Simulation summary

compound & symmetry & functional & remark & net spin moment [Bohr magnetons per atom] \\
\hline
Ba$_{6}$Zn$_{2}$MnHfMo$_{2}$O$_{18}$ & I4/mmm, no. 139 & DFT-r2SCAN & - & 0.00 \\
CuAlSn$_{2}$P$_{4}$ & Pmn2$_{1}$, no. 31 & r²SCAN+rVV10 & - & 0.00 \\
Mg$_{8}$MoCd$_{8}$Sn$_{15}$As$_{32}$ & P$\bar{4}$, no. 81 & r²SCAN+rVV10 & the magnetic order is undecided & 0.03 \\
copper germanium sulphide (Cu$_{2}$GeS$_{3}$) & Imm2, no. 44 & DFT-HSE06 & - & 0.00 \\
TaNi12CuZn2 & I4/mmm & DFT-r2SCAN & - & 0.26 \\
Tl$_{2}$Zr$_{8}$Te$_{9}$ & R3m, no. 160 & r²SCAN+rVV10 & - & 0.00 \\
In2AuPdRh & Cmmm & DFT-r2SCAN & - & 0.00 \\
ZrPtGa & P$\bar{6}$2c, no. 190 & DFT-r2SCAN & - & 0.00 \\
VAsO4 & P-1 & DFT-r2SCAN & - & 0.00 \\
lanthanum(III) fluoride (LaF$_{3}$) & Pnma, no. 62 & DFT-r2SCAN & - & 0.00 \\
CsYRu$_{4}$Ge$_{2}$As$_{2}$ & P4/mmm, no. 123 & DFT-r2SCAN & - & 0.00 \\
Na$_{2}$B$_{5}$C$_{2}$N$_{3}$ & C2/c, no. 15 & DFT-r2SCAN & - & 0.00 \\
dibarium stannate (Ba$_{2}$SnO$_{4}$) & P4/mmm, no. 123 & DFT-r2SCAN & - & 0.00 \\
YZr$_{2}$Nb$_{4}$Ge$_{2}$Si$_{2}$ & Immm, no. 71 & DFT-r2SCAN & - & 0.00 \\
HfGeAs & P4/nmm, no. 129 & DFT-r2SCAN & - & 0.00 \\
iron distannide (FeSn$_{2}$) & I4/mcm, no. 140 & DFT-r2SCAN & - & 0.00 \\
Ag$_{2}$Ni$_{3}$O$_{6}$ & C2/m, no. 12 & r²SCAN+U & - & 0.00 \\
RbHf$_{3}$TiN$_{5}$ & R3m, no. 160 & DFT-r2SCAN & - & 0.00 \\
ZrNb$_{4}$O$_{8}$ & P$\bar{6}$m2, no. 187 & DFT-r2SCAN & - & 0.00 \\
barium orthovanadate (Ba$_{3}$V$_{2}$O$_{8}$) & R$\bar{3}$m, no. 166 & DFT-HSE06 & - & 0.00 \\
K$_{6}$FeSi$_{8}$ & P$\bar{1}$, no. 2 & DFT-r2SCAN & - & 0.00 \\
Bi4W2TeO15 & C2/c & r²SCANh & - & 0.00 \\
PaVO$_{5}$ & Pnma, no. 62 & r²SCAN+rVV10 & - & 0.00 \\
SrFe$_{2}$OS$_{2}$ & Pmmn, no. 59 & r²SCAN+rVV10 & - & 0.00 \\